Calculated properties

Ni3Te4Se2 in C2/m by r2SCAN meta-GGA => plasma frequency 3.72 eV, rms Fermi velocity 4.62 ×10⁵ m/s, resistivity times mean free path 17.4 ×10⁻¹⁶ Ω m², lowest plasma frequency 3.09 eV, highest plasma frequency 4.19 eV, resistivity times mean free path along best axis 14.1 ×10⁻¹⁶ Ω m²
rhombohedral K2Sn(OH)6 in R-3 by r2SCAN meta-GGA => electrons per atom (filled shells, K 3p) 6.0, band centre from the valence band top (filled shells, K 3p) -10.87 eV, electrons per atom (filled shells, Sn 5s) 0.7, band centre from the valence band top (filled shells, Sn 5s) -6.19 eV, electrons per atom (filled shells, Sn 5p) 1.0, band centre from the valence band top (filled shells, Sn 5p) -3.61 eV
monoclinic SrLaMnN4 in P2_1/m by HSE06 hybrid DFT => theoretical band gap 2.11 eV
monoclinic ScGa6Al2 in P2_1/c by r2SCAN meta-GGA => resistivity times mean free path along worst axis 19.2 ×10⁻¹⁶ Ω m²
Sn3SbSe2 in Pnma by r2SCAN+rVV10 => states at the Fermi level per eV per atom of its element (Sn 5s) 0.13, states at the Fermi level per eV per atom of its element (Sn 5p) 0.19, states at the Fermi level per eV per atom of its element (Sb 5s) 0.057, states at the Fermi level per eV per atom of its element (Sb 5p) 0.66, states at the Fermi level per eV per atom of its element (Se 4p) 0.17
monoclinic C6H20I4N2O2Pb in P2_1/c by r2SCAN shifted to the HSE06 gap+SOC => refractive index at long wavelengths 2.07, electronic permittivity 4.27, refractive index at 589 nm 2.40, birefringence at long wavelengths 0.071, birefringence at 589 nm 0.263, onset of direct absorption at 1 per μm 1.67 eV
orthorhombic Bi3InSe6 in Cmc2_1 by r2SCAN+rVV10 shifted to the HSE06 gap => theoretical onset above band gap 0.11 eV, onset of direct absorption at 10 per μm 1.78 eV, direct absorption at 589 nm 29 per μm, efficiency of an ideal solar cell 0.5 μm thick by direct absorption 27.8 %
triclinic C10H28Cl2N2O2S2 in P-1 by r2SCAN+rVV10 => electron density of states mass 3.0 m_e, effective density of conduction states at 300 K 1.3e+20 per cm³, distance to the next conduction band 0.44 eV, hole mass 5.0 m_e, hole density of states mass 6.1 m_e, effective density of valence states at 300 K 3.8e+20 per cm³